We ran LAK on r2SCAN geometries on an O atom (bonded to 1 In, 1 Ga and 1 Zn; 2.95 Å from the defect) at an O vacancy holding two H (charge 0; as two H on metals; the missing O was bonded to 2 In, 1 Ga and 1 Zn; nearest metals In at 2.0 Å, Ga at 2.3 Å, In at 2.5 Å, Zn at 2.5 Å and Zn at 3.4 Å) in amorphous InGaZnO4 of low density (4.75 g/cm³) (remark: such values missed their lab check; a learned potential made the glass) and found that its quadrupole coupling C_Q of ¹⁷O is 4.64 MHz.
We ran r²SCAN on an O atom (bonded to 1 In and 3 Zn at 1.96 to 2.24 Å) in amorphous indium gallium zinc oxide with an atomic ratio of In:Ga:Zn = 5:1:3 (quenched, defect-free, sample ID 3) (remark: such values missed their lab check; a learned potential made the glass) and found that its quadrupole coupling C_Q of ¹⁷O is 3.29 MHz and its field-gradient asymmetry η is 0.15.
When an O atom (bonded to 4 In; 3.26 Å from the defect) (the lower in coupling of 2 such) at interstitial H (charge -1; as H on metal; nearest metals In at 1.8 Å, In at 1.9 Å, Ga at 2.8 Å, Ga at 3.0 Å and Ga at 3.7 Å) in amorphous ternary oxide containing indium and gallium in a mole ratio of 3 to 1 is calculated with LAK on r2SCAN geometries (remark: such values missed their lab check; a learned potential made the glass; usually not the lowest form at this charge), the quadrupole coupling C_Q of ¹⁷O is 1.52 MHz.
We ran LAK on r2SCAN geometries on an O atom (bonded to 1 In and 3 Ga at 1.91 to 2.37 Å) in amorphous ternary oxide containing indium and gallium in a mole ratio of 1 to 5 (quenched, defect-free, sample ID 1) (remark: such values missed their lab check; a learned potential made the glass) and found that its quadrupole coupling C_Q of ¹⁷O is -1.53 MHz.
We ran r²SCAN on an O atom (bonded to 2 In, 1 Ga and 1 Zn at 1.88 to 2.23 Å) in amorphous indium gallium zinc oxide with an atomic ratio of In:Ga:Zn = 2:1:2 (quenched, defect-free, sample ID 3) (remark: such values missed their lab check; a learned potential made the glass) and found that its quadrupole coupling C_Q of ¹⁷O is 4.44 MHz and its field-gradient asymmetry η is 0.56.
We ran r²SCAN on an O atom (bonded to 2 In and 1 Ga; 3.03 Å from the defect) at an O vacancy (charge 0; the missing O was bonded to 2 In and 2 Zn; nearest metals In at 1.8 Å, Zn at 2.0 Å, Zn at 2.1 Å, In at 2.4 Å and Zn at 3.2 Å) in amorphous In-Ga-Zn oxide (In:Ga:Zn = 3:1:1) (remark: such values missed their lab check; a learned potential made the glass; the sign means little, as η is near 1) and found that its quadrupole coupling C_Q of ¹⁷O is 1.90 MHz and its field-gradient asymmetry η is 0.95.
We ran r²SCAN on an O atom (bonded to 1 In, 1 Ga and 1 Zn; to 1 In, 1 Ga and 2 Zn without the defect; 1.82 Å from the defect) at an O vacancy (charge +2; the missing O was bonded to 2 In and 2 Zn; nearest metals Zn at 2.2 Å, Zn at 2.4 Å, In at 2.5 Å, In at 2.7 Å and Ga at 2.9 Å) in amorphous indium gallium zinc oxide with an atomic ratio of In:Ga:Zn = 2:1:1 (remark: such values missed their lab check; a learned potential made the glass; includes a lasting rearrangement of the glass) and found that its quadrupole coupling C_Q of ¹⁷O is 4.87 MHz and its field-gradient asymmetry η is 0.14.
When an O atom (bonded to 1 Ga and 2 Zn at 1.84 to 1.92 Å) in amorphous In-Ga-Zn oxide (In:Ga:Zn = 1:1:2) (defect-free, quenched sample 5) is calculated with r2SCAN with semicore states (remark: such values missed their lab check; a learned potential made the glass), the quadrupole coupling C_Q of ¹⁷O is 5.44 MHz.
We ran LAK on r2SCAN geometries on an O atom (bonded to 4 In at 2.10 to 2.29 Å) in amorphous indium gallium zinc oxide with an atomic ratio of In:Ga:Zn = 10:1:1 (quenched, defect-free, sample ID 2) (remark: such values missed their lab check; a learned potential made the glass) and found that its quadrupole coupling C_Q of ¹⁷O is -1.83 MHz.
We ran r²SCAN on an O atom (bonded to 1 In, 1 Ga and 1 Zn; 3.21 Å from the defect) at an O vacancy holding one H (charge -1; as H on metal; the missing O was bonded to 2 In and 1 Zn; nearest metals In at 2.0 Å, Zn at 2.3 Å, In at 2.5 Å, Ga at 2.8 Å and Ga at 3.4 Å) in amorphous indium gallium zinc oxide with an atomic ratio of In:Ga:Zn = 3:2:1 (remark: such values missed their lab check; a learned potential made the glass; it may ionize in a larger cell; metals trap two of the electrons, and in HSE06 such forms are almost never as stable as charge +1) and found that its quadrupole coupling C_Q of ¹⁷O is -5.31 MHz and its field-gradient asymmetry η is 0.77.
We ran LAK on r2SCAN geometries on an O atom (bonded to 3 Ga; 3.69 Å from the defect) at interstitial H (charge -1; as H on metal; nearest metals Ga at 1.7 Å, Ga at 1.8 Å, Ga at 2.6 Å, Ga at 3.2 Å and Ga at 3.4 Å) in amorphous Ga<sub>2</sub>O<sub>3</sub> (a-Ga<sub>2</sub>O<sub>3</sub>) (remark: such values missed their lab check; a learned potential made the glass; usually not the lowest form at this charge) and found that its quadrupole coupling C_Q of ¹⁷O is 4.72 MHz.
We ran r²SCAN on an O atom (bonded to 2 In, 1 Ga and 1 Zn; 3.74 Å from the defect) at interstitial H (charge +1; as a hydroxyl; nearest metals In at 2.6 Å, Zn at 2.6 Å, In at 2.7 Å, In at 2.8 Å and Ga at 3.2 Å) in amorphous indium gallium zinc oxide with an atomic ratio of In:Ga:Zn = 4:1:1 (remark: such values missed their lab check; a learned potential made the glass) and found that its quadrupole coupling C_Q of ¹⁷O is 1.97 MHz and its field-gradient asymmetry η is 0.33.
When an O atom (bonded to 2 Ga and 1 Zn; 2.01 Å from the defect) at interstitial H (charge +1; as a hydroxyl; nearest metals Zn at 2.3 Å, Ga at 2.4 Å, Ga at 2.8 Å, Zn at 3.0 Å and Zn at 3.1 Å) in amorphous ternary oxide containing gallium and zinc in a mole ratio of 1 to 2 is calculated with r²SCAN (remark: such values missed their lab check; a learned potential made the glass; includes a lasting rearrangement of the glass), the quadrupole coupling C_Q of ¹⁷O is 3.82 MHz and the field-gradient asymmetry η is 0.22.
When an O atom (bonded to 4 In; 2.58 Å from the defect) at an O vacancy holding one H (charge +1; as H on metal; the missing O was bonded to 2 In and 1 Ga; nearest metals In at 1.8 Å, In at 2.0 Å, Ga at 2.8 Å, In at 3.6 Å and Ga at 3.7 Å) in amorphous ternary oxide containing indium and gallium in a mole ratio of 1 to 1 is calculated with HSE06 on r2SCAN geometries (remark: such values missed their lab check; a learned potential made the glass; includes a lasting rearrangement of the glass), the quadrupole coupling C_Q of ¹⁷O is -2.45 MHz.
We ran HSE06 on r2SCAN geometries on an O atom (bonded to 1 In, 1 Ga and 2 Zn; 3.80 Å from the defect) at interstitial H (charge -1; as a hydroxyl; nearest metals Zn at 2.5 Å, Zn at 2.5 Å, Zn at 2.5 Å, Ga at 3.2 Å and Ga at 3.2 Å) in amorphous indium gallium zinc oxide with an atomic ratio of In:Ga:Zn = 1:2:1 (remark: such values missed their lab check; a learned potential made the glass; metals trap two of the electrons, and in HSE06 such forms are almost never as stable as charge +1; includes a lasting rearrangement of the glass) and found that its quadrupole coupling C_Q of ¹⁷O is -2.95 MHz.
When an O atom (bonded to 3 In; 3.81 Å from the defect) at interstitial H (charge +1; as a hydroxyl; nearest metals In at 2.7 Å, In at 2.8 Å, In at 3.1 Å, In at 3.2 Å and In at 3.2 Å) in amorphous In<sub>2</sub>O<sub>3</sub> (a-In<sub>2</sub>O<sub>3</sub>) is calculated with HSE06 on r2SCAN geometries (remark: such values missed their lab check; a learned potential made the glass; includes a lasting rearrangement of the glass), the quadrupole coupling C_Q of ¹⁷O is 5.54 MHz.
When an O atom (bonded to 3 In and 1 Zn; 3.35 Å from the defect) (the lower in coupling of 2 such) at interstitial H (charge -1; as a hydroxyl; nearest metals Zn at 2.4 Å, Zn at 2.4 Å, Zn at 2.5 Å, In at 2.8 Å and In at 2.9 Å) in amorphous indium gallium zinc oxide with an atomic ratio of In:Ga:Zn = 3:1:2 is calculated with HSE06 on r2SCAN geometries (remark: such values missed their lab check; a learned potential made the glass; metals trap two of the electrons, and in HSE06 such forms are almost never as stable as charge +1), the quadrupole coupling C_Q of ¹⁷O is -3.13 MHz.
We ran r²SCAN on an O atom (bonded to 1 In and 4 Zn; 3.68 Å from the defect) at interstitial H (charge +1; as a hydroxyl; nearest metals Zn at 2.2 Å, Zn at 2.3 Å, In at 2.7 Å, In at 2.8 Å and Zn at 2.9 Å) in amorphous ternary oxide containing indium and zinc in a mole ratio of 1 to 3 (remark: such values missed their lab check; a learned potential made the glass) and found that its quadrupole coupling C_Q of ¹⁷O is -1.92 MHz and its field-gradient asymmetry η is 0.55.
We ran HSE06 on r2SCAN geometries on an O atom (bonded to 2 In and 2 Ga; to 1 In and 2 Ga without the defect; 3.87 Å from the defect) at interstitial H (charge +1; as a hydroxyl; nearest metals Zn at 2.4 Å, In at 2.6 Å, In at 2.7 Å, Zn at 2.8 Å and Ga at 2.9 Å) in amorphous indium gallium zinc oxide with an atomic ratio of In:Ga:Zn = 2:2:1 (remark: such values missed their lab check; a learned potential made the glass) and found that its quadrupole coupling C_Q of ¹⁷O is -4.59 MHz.
When an O atom (bonded to 1 In and 3 Zn at 1.99 to 2.13 Å) in amorphous ternary oxide containing indium and zinc in a mole ratio of 1 to 1 (quenched, defect-free, sample ID 3) is calculated with HSE06 on r2SCAN geometries (remark: such values missed their lab check; a learned potential made the glass), the quadrupole coupling C_Q of ¹⁷O is -3.05 MHz.